Task: estimate the PBEsol result for Fe4Pt3Pd [P-1].
Answer: net magnetic moment μ 1.62 μ_B/atom